Relaxed structures from a DFT study of these cases:
- HfCl4 adsorbed on a full inhibitor layer of butyltrihydroxysilane (bound by Si(nBu)(OH)3 + OH* → SiC4H11O3* + H2O; 4.2 per nm²) on amorphous HfO2 with 6.7 OH per nm²
- the reaction [C4H10O3Si]H* + HfCl4 → [C4H10O3Si]HfCl3* + HCl at a full inhibitor layer of butyltrihydroxysilane (bound by Si(nBu)(OH)3 + OH* → SiC4H11O3* + H2O; 4.2 per nm²) on amorphous HfO2 with 6.7 OH per nm²
- the reaction HfCl4 → HfCl3* + Cl* at a full inhibitor layer of butyltrihydroxysilane (bound by Si(nBu)(OH)3 + OH* → SiC4H11O3* + H2O; 4.2 per nm²) on amorphous HfO2 with 6.7 OH per nm²
- the reaction O-H* + HfCl4 → O-HfCl3* + HCl at a full inhibitor layer of butyltrihydroxysilane (bound by Si(nBu)(OH)3 + OH* → SiC4H11O3* + H2O; 4.2 per nm²) on amorphous HfO2 with 6.7 OH per nm²
- HfCl4 adsorbed on a full inhibitor layer of butyltrihydroxysilane (bound by Si(nBu)(OH)3 + OH* → SiC4H11O3* + H2O; 4.2 per nm²), less one molecule per cell, on amorphous HfO2 with 6.7 OH per nm²
- the reaction HfCl4 → HfCl3* + Cl* at a full inhibitor layer of butyltrihydroxysilane (bound by Si(nBu)(OH)3 + OH* → SiC4H11O3* + H2O; 4.2 per nm²), less one molecule per cell, on amorphous HfO2 with 6.7 OH per nm²
- the reaction O-H* + HfCl4 → O-HfCl3* + HCl at a full inhibitor layer of butyltrihydroxysilane (bound by Si(nBu)(OH)3 + OH* → SiC4H11O3* + H2O; 4.2 per nm²), less one molecule per cell, on amorphous HfO2 with 6.7 OH per nm²
- the reaction [C4H10O3Si]H* + HfCl4 → [C4H10O3Si]HfCl3* + HCl at a full inhibitor layer of butyltrihydroxysilane (bound by Si(nBu)(OH)3 + OH* → SiC4H11O3* + H2O; 4.2 per nm²), less one molecule per cell, on amorphous HfO2 with 6.7 OH per nm²

They can include metastable forms and reference structures, such as a clean host or a free molecule. Learned potentials proposed many of the starting structures, and made any amorphous part.

A slab (C20Cl3H63Hf29O73Si5), relaxed in r2SCAN+rVV10 with the first 49 atoms held:
193
Lattice="11.0452 0 0 -0.3012 10.8186 0 0 0 35" pbc="T T F"
H 3.936 6.808 6
O 4.147 7.473 6.655
H 0.503 1.544 7.021
H 2.618 3.776 7.005
O 1.034 0.885 7.479
O 1.971 3.436 7.627
H 6.892 8.544 7.691
O 1.544 9.102 7.869
O 9.528 8.735 8.066
Hf 3.057 7.979 8.209
H 4.377 10.627 8.22
O 2.018 6.307 8.3
O 4.565 9.685 8.311
O 6.901 8.257 8.61
Hf -0.088 9.996 8.559
O 10.165 4.413 8.75
Hf 2.333 1.742 8.914
O 4.261 1.958 8.916
Hf 1.026 4.792 8.981
H 6.879 6.044 8.958
O 9.872 0.572 9.287
O 6.962 5.309 9.578
O 7.571 2.533 9.751
Hf 8.725 8.243 9.782
O 1.72 0.124 9.932
Hf 5.617 9.168 10.042
O 1.548 3.061 10.13
Hf 8.717 4.309 10.109
O 3.958 7.954 10.117
Hf 5.618 2.347 10.356
O 9.403 6.454 10.389
O 10.53 9.066 10.431
O 5.564 0.263 10.567
Hf 8.797 1.012 10.78
O 7.66 9.826 10.836
O 0.983 5.385 10.872
O 5.046 4.194 10.951
O 6.887 7.56 10.973
O 9.74 2.813 11.216
Hf 6.206 5.764 11.69
O 1.466 8.172 11.661
Hf 0.733 10.249 11.7
Hf -0.152 6.857 11.828
Hf 0.517 3.438 11.92
O 7.726 4.499 11.956
O 4.279 2.079 12.061
O 6.846 1.814 12.203
Hf 3.387 7.977 12.179
O 5.192 9.052 12.168
O 10.029 0.163 12.225
O 4.185 6.147 12.343
O 1.061 1.471 12.351
O 2.863 10.198 12.515
O 10.267 5.046 12.604
Hf 5.23 0.317 12.653
O 9.352 8.103 12.729
Hf 4.02 3.976 12.759
Hf 7.34 8.741 12.779
O 2.062 4.123 13.117
O 6.72 6.909 13.469
Hf 7.474 3.172 13.562
O 5.787 4.335 13.577
O 6.681 10.491 13.621
O 0.477 9.856 13.767
O 0.341 6.902 13.935
Hf 10.799 1.048 13.963
O -0.028 3.124 14.063
O 8.87 1.743 14.156
O 2.857 8.15 14.271
O 4.451 0.259 14.62
O 3.812 2.942 14.647
Hf 10.189 5.081 14.594
Hf 2.339 10.192 14.594
Hf 10.039 8.532 14.685
O 8.208 4.679 14.791
O 7.939 8.726 14.864
Hf 1.837 3.348 15.033
H 5.669 4.955 15.008
O 1.618 1.258 15.072
O 6.559 1.965 15.117
Hf 8.018 0.289 15.321
O 3.294 5.36 15.25
Hf 7.412 6.649 15.345
O 9.656 10.509 15.327
O 9.393 6.746 15.533
Hf 1.882 6.784 15.484
O 0.828 5.047 15.669
Hf 4.806 1.826 15.88
O 5.832 5.362 15.923
O 0.432 8.207 16.199
O 10.22 3.452 16.646
O 2.338 9.776 16.589
H 0.887 8.926 16.679
H 7.289 4.161 16.935
O 6.42 10.131 16.854
O 8.462 1.506 16.987
O 2.6 3.438 17.002
H 10.735 4.127 17.134
Hf 4.093 5.025 17.071
O 6.946 7.544 17.136
H 5.567 10.541 17.186
O 4.457 0.558 17.451
O 5.121 3.129 17.523
O 2.61 6.473 17.48
Si 9.017 2.87 17.646
H 1.054 1.037 17.732
O 7.859 4.067 17.715
H 2.376 2.914 17.779
Si 2.814 10.58 17.91
H 6.165 6.708 17.978
Si 6.972 8.952 17.957
H 7.318 1.385 18.189
H 9.388 8.649 18.164
H 8.947 10.343 18.341
O 5.464 6.079 18.392
Cl 10.789 5.824 18.48
C 1.72 0.815 18.576
C 8.656 9.326 18.625
O 6.735 1.5 18.976
H 2.092 1.77 18.97
Si 5.531 2.571 19.037
H 6.863 4.287 19.067
H 4.954 9.075 19.098
O 3.324 9.55 19.085
O 3.636 4.758 19.219
O 5.919 8.925 19.176
C 9.63 2.61 19.38
H 10.726 2.634 19.368
Hf 1.963 6.038 19.41
H 9.352 1.572 19.598
H 2.65 9.099 19.619
H 0.529 9.902 19.55
C 0.922 0.158 19.722
H 10.948 0.535 19.7
O 6.105 4.043 19.668
Si 4.922 5.598 19.896
H 3.939 1.039 20.071
O 3.794 6.933 20.117
H 9.213 7.087 20.15
C 8.705 9.172 20.158
C 4.374 1.996 20.349
H 7.496 7.399 20.363
H 3.551 2.703 20.465
H 8.067 3.605 20.514
H 9.603 4.457 20.514
H 9.679 9.506 20.517
C 9.145 3.465 20.557
C 8.496 7.745 20.648
H 7.958 9.829 20.617
Cl 1.188 7.878 20.754
H 3.881 7.548 20.85
H 6.43 0.246 21.038
C 1.492 0.442 21.112
Cl 1.434 4.429 21.133
H 2.489 0.001 21.214
H 1.633 1.525 21.197
H 6.675 5.528 21.596
C 5.586 5.616 21.641
C 5.096 1.795 21.703
H 4.647 10.472 21.753
C 5.729 0.417 21.858
H 8.943 1.84 21.934
H 5.873 2.553 21.857
C 9.459 2.808 21.895
H 10.529 2.595 21.954
H 5.259 4.641 22.031
H 10.64 0.33 22.166
C 8.669 7.634 22.156
H 5.559 7.683 22.295
H 0.28 9.703 22.335
C 0.317 10.788 22.268
H 4.366 1.944 22.508
H 8.539 6.607 22.501
H 9.67 7.953 22.452
C 5.177 6.708 22.627
H 4.083 6.787 22.679
H 7.949 8.263 22.687
H 7.977 3.904 23.044
C 9.045 3.663 23.083
H 9.601 4.604 23.09
H 1.009 0.347 23.216
C 6.433 0.264 23.199
H 7.201 1.031 23.327
H 6.622 10.111 23.284
H 5.73 0.358 24.03
H 9.235 3.156 24.031
H 6.773 6.321 24.015
C 5.684 6.424 24.039
H 5.29 5.453 24.359
H 5.699 8.471 24.751
C 5.285 7.502 25.035
H 4.198 7.608 25.085
H 5.643 7.269 26.039

A slab (C20H64Hf28O73Si5), relaxed in r2SCAN+rVV10 with the first 49 atoms held:
190
Lattice="11.0452 0 0 -0.3012 10.8186 0 0 0 32.5" pbc="T T F"
H 3.936 6.808 6
O 4.147 7.473 6.655
H 0.503 1.544 7.021
H 2.618 3.776 7.005
O 1.034 0.885 7.479
O 1.971 3.436 7.627
H 6.892 8.544 7.691
O 1.544 9.102 7.87
O 9.528 8.735 8.066
Hf 3.057 7.979 8.209
H 4.377 10.627 8.22
O 2.018 6.307 8.3
O 4.565 9.685 8.312
O 6.901 8.257 8.61
Hf -0.088 9.996 8.559
O 10.165 4.413 8.75
Hf 2.333 1.742 8.914
O 4.261 1.958 8.916
Hf 1.026 4.792 8.981
H 6.879 6.044 8.958
O 9.872 0.572 9.287
O 6.962 5.309 9.578
O 7.571 2.533 9.751
Hf 8.725 8.243 9.782
O 1.72 0.124 9.932
Hf 5.617 9.168 10.042
O 1.548 3.061 10.13
Hf 8.717 4.309 10.109
O 3.958 7.954 10.117
Hf 5.618 2.347 10.356
O 9.403 6.454 10.389
O 10.53 9.066 10.431
O 5.564 0.263 10.567
Hf 8.797 1.012 10.78
O 7.66 9.826 10.836
O 0.983 5.385 10.872
O 5.046 4.194 10.951
O 6.887 7.56 10.973
O 9.74 2.813 11.216
Hf 6.206 5.764 11.69
O 1.466 8.172 11.661
Hf 0.733 10.249 11.7
Hf -0.152 6.857 11.828
Hf 0.517 3.438 11.92
O 7.726 4.499 11.956
O 4.279 2.079 12.061
O 6.846 1.814 12.203
Hf 3.387 7.977 12.179
O 5.192 9.052 12.168
O 10.027 0.17 12.237
O 4.17 6.147 12.338
O 1.055 1.47 12.361
O 2.865 10.227 12.505
O 10.279 5.026 12.592
Hf 5.23 0.329 12.677
O 9.352 8.103 12.712
Hf 4.019 3.973 12.756
Hf 7.323 8.716 12.795
O 2.055 4.145 13.1
O 6.656 6.906 13.477
Hf 7.429 3.191 13.573
O 5.775 4.365 13.592
O 6.695 10.473 13.66
O 0.466 9.852 13.784
Hf 10.795 1.061 13.97
O 0.24 6.875 13.953
O 0.007 3.147 14.082
O 8.87 1.804 14.183
O 2.864 8.177 14.22
O 4.471 0.334 14.649
O 3.821 2.877 14.562
Hf 10.252 5.022 14.588
Hf 10.05 8.559 14.647
Hf 2.369 10.286 14.569
O 8.252 4.785 14.691
O 7.991 8.58 14.842
Hf 1.905 3.392 15.024
O 1.607 1.267 15.056
H 5.471 5.028 15.112
O 6.539 2.02 15.172
O 3.221 5.207 15.242
Hf 7.978 0.369 15.338
O 9.6 10.51 15.295
Hf 7.333 6.565 15.37
Hf 1.988 6.816 15.465
O 0.839 5.066 15.795
O 9.424 6.657 15.827
Hf 4.76 1.959 16.017
O 5.7 5.453 15.988
O 0.341 8.112 16.243
O 2.26 9.716 16.501
O 10.186 3.508 16.559
H 0.859 8.841 16.648
H 9.833 6.876 16.675
O 2.895 3.192 16.91
O 6.427 10.069 16.852
O 8.481 1.509 17.013
H 10.869 4.056 16.978
O 7.036 7.465 17.118
Hf 3.956 5.168 17.2
O 2.928 6.845 17.174
H 5.59 10.496 17.173
H 6.99 3.915 17.349
O 4.349 0.561 17.406
Si 9.015 2.911 17.588
O 7.909 4.128 17.605
O 5.344 3.205 17.688
H 0.929 0.704 17.85
H 2.606 2.989 17.809
Si 2.792 10.45 17.841
Si 6.964 8.844 17.922
H 7.36 1.27 18.24
H 9.425 8.919 18.18
C 1.654 0.505 18.65
C 8.565 9.324 18.73
H 8.677 10.412 18.707
O 3.424 9.366 18.893
O 6.698 1.275 18.963
O 3.051 4.686 19.033
O 4.966 6.184 18.958
H 5.371 7.091 18.971
H 4.927 9.077 19.019
H 1.939 1.479 19.066
H 10.629 1.999 19.113
H 2.997 8.502 19.08
O 5.841 8.679 19.09
Si 5.753 2.589 19.195
C 9.804 2.707 19.249
H -0.097 4.571 19.24
H 0.586 9.445 19.449
H 7.11 4.32 19.469
H 7.836 6.861 19.599
C 0.694 10.492 19.768
H 11.021 0.033 19.936
H 3.974 1.112 19.925
H 9.085 2.208 19.91
C 10.325 3.976 19.926
O 6.528 3.781 20.021
Si 3.686 5.8 19.996
H 9.537 6.906 20.009
O 2.713 7.143 20.124
H 9.479 4.615 20.197
C 8.569 8.818 20.184
C 4.415 2.016 20.346
C 8.555 7.296 20.305
H 3.619 2.764 20.384
H 7.693 9.227 20.696
H 9.447 9.201 20.71
H 1.022 3.149 20.865
H 2.484 10.23 20.943
H 2.662 7.519 21.008
C 1.446 10.534 21.096
C 0.111 3.676 21.171
H 6.718 0.629 21.275
H 0.985 5.65 21.304
H 5.003 10.434 21.311
H 1.785 0.753 21.447
H 5.214 4.899 21.631
C 4.216 5.341 21.71
C 8.205 6.832 21.712
C 5.798 0.444 21.834
C 4.903 1.678 21.768
H 10.597 2.985 21.814
H 8.204 5.743 21.794
H 0.706 8.621 21.819
C 0.475 4.932 21.951
H 7.207 7.183 21.988
H 3.56 4.542 22.075
H 5.43 2.534 22.203
C 0.806 9.656 22.164
H 10.625 5.42 22.343
H 4.811 7.342 22.321
H 4.025 1.504 22.404
H 8.909 7.231 22.448
H -0.199 10.003 22.419
C 4.224 6.5 22.713
H 1.13 4.709 22.797
H 3.203 6.882 22.864
H 1.397 9.649 23.083
C 6.131 0.033 23.26
H 6.481 9.974 23.28
H 6.648 0.836 23.791
H 4.926 10.61 23.826
H 5.804 5.741 23.944
C 4.78 6.104 24.076
H 4.201 5.258 24.461
H 5.365 8.088 24.721
C 4.757 7.253 25.074
H 3.739 7.623 25.223
H 5.145 6.947 26.048

A slab (C20Cl4H64Hf29O73Si5), relaxed in r2SCAN+rVV10 with the first 49 atoms held:
195
Lattice="11.0452 0 0 -0.3012 10.8186 0 0 0 35" pbc="T T F"
H 3.936 6.808 6
O 4.147 7.473 6.655
H 0.503 1.544 7.021
H 2.618 3.776 7.005
O 1.034 0.885 7.479
O 1.971 3.436 7.627
H 6.892 8.544 7.691
O 1.544 9.102 7.869
O 9.528 8.735 8.066
Hf 3.057 7.979 8.209
H 4.377 10.627 8.22
O 2.018 6.307 8.3
O 4.565 9.685 8.311
O 6.901 8.257 8.61
Hf -0.088 9.996 8.559
O 10.165 4.413 8.75
Hf 2.333 1.742 8.914
O 4.261 1.958 8.916
Hf 1.026 4.792 8.981
H 6.879 6.044 8.958
O 9.872 0.572 9.287
O 6.962 5.309 9.578
O 7.571 2.533 9.751
Hf 8.725 8.243 9.782
O 1.72 0.124 9.932
Hf 5.617 9.168 10.042
O 1.548 3.061 10.13
Hf 8.717 4.309 10.109
O 3.958 7.954 10.117
Hf 5.618 2.347 10.356
O 9.403 6.454 10.389
O 10.53 9.066 10.431
O 5.564 0.263 10.567
Hf 8.797 1.012 10.78
O 7.66 9.826 10.836
O 0.983 5.385 10.872
O 5.046 4.194 10.951
O 6.887 7.56 10.973
O 9.74 2.813 11.216
Hf 6.206 5.764 11.69
O 1.466 8.172 11.661
Hf 0.733 10.249 11.7
Hf -0.152 6.857 11.828
Hf 0.517 3.438 11.92
O 7.726 4.499 11.956
O 4.279 2.079 12.061
O 6.846 1.814 12.203
Hf 3.387 7.977 12.179
O 5.192 9.052 12.168
O 10.003 0.121 12.208
O 0.966 1.485 12.225
O 4.159 6.146 12.363
O 2.856 10.257 12.573
Hf 5.229 0.323 12.671
O 10.313 5.086 12.671
O 9.363 8.073 12.705
Hf 4.028 3.944 12.785
Hf 7.317 8.73 12.761
O 2.07 4.093 13.171
O 6.694 6.902 13.469
Hf 7.456 3.176 13.594
O 5.777 4.344 13.607
O 6.703 10.479 13.59
O 0.495 9.816 13.722
Hf 10.767 1.063 13.883
O 0.429 6.921 14.015
O 8.855 1.779 14.105
O -0.033 3.14 14.123
O 2.92 8.18 14.25
O 1.693 1.253 14.636
Hf 10.032 8.528 14.584
Hf 2.329 10.286 14.63
O 4.535 0.187 14.671
O 3.865 2.857 14.662
O 8.232 4.764 14.728
Hf 10.252 5.085 14.688
O 7.953 8.663 14.806
Hf 1.879 3.295 15.095
H 5.672 4.987 15.091
O 6.557 1.926 15.214
O 9.649 10.468 15.176
Hf 8.017 0.266 15.295
Hf 7.471 6.628 15.328
O 3.361 5.247 15.359
Hf 2.07 6.712 15.402
O 9.478 6.801 15.607
O 0.902 5.013 15.758
Hf 4.77 1.761 16
O 5.865 5.444 15.969
H 4.691 7.909 16.024
Cl 0.77 8.741 16.485
O 4.056 7.505 16.629
O 2.755 0.384 16.689
O 0.545 2.171 16.665
H 1.064 1.351 16.807
O 9.79 3.918 16.788
O 6.739 10.088 16.823
O 8.964 1.376 16.858
O 2.959 3.267 17.01
H 8.955 4.205 17.214
Hf 4.245 4.984 17.224
O 7.022 7.47 17.211
H 3.743 8.215 17.286
Si 10.091 2.391 17.373
H 5.545 10.653 17.46
O 4.982 0.338 17.645
O 5.411 3.204 17.565
O 2.247 6.322 17.602
H 1.518 5.686 17.721
H 2.557 2.977 17.838
Si 7.126 8.941 17.903
H 7.908 1.341 17.95
H 6.291 6.65 18.129
Si 3.134 10.702 18.073
O 2.951 9.109 18.278
H 9.453 8.62 18.404
O 7.761 4.056 18.514
O 7.206 1.472 18.649
O 5.735 5.93 18.645
Si 6.548 2.938 18.747
H 7.458 4.954 18.697
H 8.979 10.265 18.753
Cl 10.759 6.502 18.927
C 8.664 9.224 18.86
O 5.858 8.932 19.015
C 10.326 2.154 19.187
H 10.74 1.134 19.25
O 3.673 4.833 19.257
Hf 1.795 7.703 19.33
H 4.548 8.108 19.393
H 3.625 1.84 19.527
C 3.165 0.849 19.638
H 9.335 2.072 19.64
H 1.149 3.211 19.599
O 3.91 7.415 19.731
H 5.955 9.626 19.68
H 2.113 1.014 19.863
Si 4.635 5.922 19.922
C 0.143 3.089 20.029
H 10.756 4.093 20.044
Cl 0.569 9.599 20.065
C 8.526 8.868 20.358
C 5.984 2.907 20.516
H 7.776 8.081 20.511
H 5.539 1.914 20.61
H 4.921 0.071 20.655
H 9.464 8.447 20.718
C 3.832 0.105 20.811
H 5.194 3.591 20.815
H 3.203 9.879 20.828
H 7.212 10.516 20.923
H 9.214 0.054 20.981
H 7.933 2.235 21.154
C 8.185 10.086 21.211
H 0.643 1.529 21.417
H 7.689 3.942 21.402
C 0.27 2.56 21.454
C 7.185 2.97 21.471
Cl 1.798 6.822 21.554
H 6.232 5.378 21.702
C 5.258 5.867 21.66
H 6.081 7.856 21.844
H 10.309 2.492 21.884
H 2.144 3.547 21.9
C 3.555 0.691 22.188
H 3.925 1.72 22.236
H 4.566 5.219 22.213
H 4.367 7.758 22.205
H 2.472 0.747 22.332
C 1.155 3.411 22.348
C 5.319 7.243 22.34
H 0.728 4.405 22.488
C 8.205 9.802 22.705
C 6.821 2.684 22.924
H 6.38 1.683 22.987
H 7.477 9.039 22.98
H 9.191 9.444 23.011
H 4.946 10.516 23.123
H 6.035 3.377 23.248
H 1.288 2.955 23.332
H 3.41 9.675 23.326
C 3.875 10.664 23.292
H 7.977 10.697 23.286
H 8.783 2.043 23.591
H 7.77 6.859 23.608
H 8.49 3.764 23.799
C 5.626 7.158 23.834
C 8.02 2.779 23.857
H 6.867 5.379 23.918
C 6.927 6.439 24.164
H 5.652 8.176 24.237
H 4.055 0.308 24.273
H 4.791 6.655 24.334
H 7.737 2.604 24.897
H 7.161 6.512 25.227

A slab (C20Cl4H64Hf29O73Si5), relaxed in r2SCAN+rVV10 with the first 49 atoms held:
195
Lattice="11.0452 0 0 -0.3012 10.8186 0 0 0 35" pbc="T T F"
H 3.936 6.808 6
O 4.147 7.473 6.655
H 0.503 1.544 7.021
H 2.618 3.776 7.005
O 1.034 0.885 7.479
O 1.971 3.436 7.627
H 6.892 8.544 7.691
O 1.544 9.102 7.869
O 9.528 8.735 8.066
Hf 3.057 7.979 8.209
H 4.377 10.627 8.22
O 2.018 6.307 8.3
O 4.565 9.685 8.311
O 6.901 8.257 8.61
Hf -0.088 9.996 8.559
O 10.165 4.413 8.75
Hf 2.333 1.742 8.914
O 4.261 1.958 8.916
Hf 1.026 4.792 8.981
H 6.879 6.044 8.958
O 9.872 0.572 9.287
O 6.962 5.309 9.578
O 7.571 2.533 9.751
Hf 8.725 8.243 9.782
O 1.72 0.124 9.932
Hf 5.617 9.168 10.042
O 1.548 3.061 10.13
Hf 8.717 4.309 10.109
O 3.958 7.954 10.117
Hf 5.618 2.347 10.356
O 9.403 6.454 10.389
O 10.53 9.066 10.431
O 5.564 0.263 10.567
Hf 8.797 1.012 10.78
O 7.66 9.826 10.836
O 0.983 5.385 10.872
O 5.046 4.194 10.951
O 6.887 7.56 10.973
O 9.74 2.813 11.216
Hf 6.206 5.764 11.69
O 1.466 8.172 11.661
Hf 0.733 10.249 11.7
Hf -0.152 6.857 11.828
Hf 0.517 3.438 11.92
O 7.726 4.499 11.956
O 4.279 2.079 12.061
O 6.846 1.814 12.203
Hf 3.387 7.977 12.179
O 5.192 9.052 12.168
O 9.986 0.124 12.222
O 0.958 1.484 12.217
O 4.163 6.144 12.366
O 2.852 10.267 12.57
Hf 5.208 0.321 12.663
O 10.312 5.085 12.666
O 9.368 8.076 12.696
Hf 7.324 8.72 12.739
Hf 4.042 3.934 12.807
O 2.087 4.073 13.179
O 6.704 6.898 13.461
O 6.7 10.476 13.545
Hf 7.458 3.176 13.603
O 5.785 4.34 13.626
O 0.492 9.825 13.72
Hf 10.77 1.075 13.887
O 0.425 6.927 14.007
O 8.871 1.806 14.145
O -0.023 3.15 14.13
O 2.907 8.192 14.239
O 1.689 1.265 14.624
Hf 10.031 8.547 14.58
Hf 2.324 10.292 14.64
O 4.544 0.158 14.674
O 3.885 2.836 14.732
Hf 10.26 5.096 14.677
O 8.241 4.758 14.75
O 7.956 8.687 14.771
Hf 1.901 3.297 15.11
H 5.67 4.996 15.102
Hf 7.989 0.22 15.215
O 6.577 1.895 15.229
O 9.654 10.492 15.198
O 3.364 5.277 15.345
Hf 7.47 6.642 15.326
Hf 2.063 6.731 15.397
O 9.477 6.818 15.594
O 0.906 5.025 15.748
O 5.86 5.474 15.968
Hf 4.8 1.673 16.053
H 4.753 7.955 16.126
Cl 0.766 8.768 16.476
O 2.74 0.422 16.669
O 0.544 2.148 16.684
O 4.044 7.565 16.653
H 1.098 1.345 16.823
O 9.82 3.934 16.82
O 6.852 10.168 16.785
O 8.994 1.402 16.963
O 2.904 3.352 17.059
H 8.972 4.222 17.213
Hf 4.227 5.03 17.221
O 7.004 7.515 17.163
H 3.739 8.263 17.312
Si 10.16 2.448 17.455
O 5.396 3.27 17.553
O 2.241 6.37 17.589
H 8.241 1.376 17.657
H 1.508 5.74 17.722
O 4.915 0.438 17.806
H 2.506 3.091 17.897
Si 7.074 8.996 17.863
Si 3.362 0.005 18.119
H 6.296 6.666 18.136
H 6.39 0.911 18.345
O 2.867 9.218 18.332
H 9.358 8.553 18.464
O 7.124 1.542 18.566
O 7.794 4.033 18.559
H 5.259 9.915 18.555
O 5.755 5.958 18.662
Si 6.478 3.049 18.762
O 5.723 9.092 18.85
H 8.941 10.208 18.823
H 7.66 4.932 18.879
Cl 10.764 6.502 18.904
C 8.576 9.18 18.899
H 10.774 1.188 19.339
C 10.326 2.194 19.268
O 3.669 4.907 19.256
Hf 1.801 7.752 19.335
H 4.596 8.2 19.368
H 3.352 1.957 19.6
C 2.95 0.937 19.681
H 9.313 2.062 19.659
O 3.935 7.501 19.707
H 1.073 3.312 19.829
H 1.888 1.024 19.904
Si 4.627 6.003 19.921
C 0.044 3.153 20.18
H 10.62 4.14 20.167
Cl 0.465 9.535 20.17
C 8.37 8.821 20.385
C 5.913 2.973 20.523
H 7.573 8.074 20.506
H 5.425 1.995 20.579
H 4.739 0.146 20.655
C 3.657 0.207 20.844
H 5.149 3.678 20.834
H 9.278 8.357 20.776
H 3.015 9.986 20.883
H 7.065 10.457 20.916
H 9.08 0.012 20.973
H 7.825 2.201 21.182
C 8.042 10.057 21.22
H 7.652 3.921 21.44
C 7.107 2.968 21.492
Cl 1.835 6.75 21.512
H 0.481 1.592 21.589
C 0.07 2.609 21.605
H 6.226 5.477 21.709
C 5.234 5.932 21.666
H 10.081 2.502 21.949
H 5.982 7.945 21.909
C 3.42 0.811 22.221
H 1.879 3.618 22.241
H 4.56 5.249 22.2
H 4.272 7.778 22.24
H 3.826 1.828 22.259
H 2.342 0.904 22.385
C 5.238 7.293 22.379
C 0.848 3.478 22.578
H 0.401 4.471 22.662
C 8.075 9.81 22.721
C 6.703 2.696 22.937
H 6.24 1.705 22.994
H 7.333 9.073 23.027
H 9.057 9.439 23.027
H 4.791 10.58 23.134
H 5.925 3.409 23.237
H 7.873 10.726 23.281
C 3.728 10.767 23.319
H 3.23 9.795 23.363
H 0.876 3.031 23.575
H 8.634 2.02 23.665
H 7.676 6.931 23.702
C 7.879 2.773 23.902
H 8.368 3.749 23.853
H 6.794 5.421 23.934
C 5.52 7.179 23.877
C 6.826 6.474 24.219
H 3.937 0.418 24.301
H 4.684 6.65 24.349
H 5.52 8.188 24.304
H 7.56 2.61 24.934
H 7.028 6.514 25.291
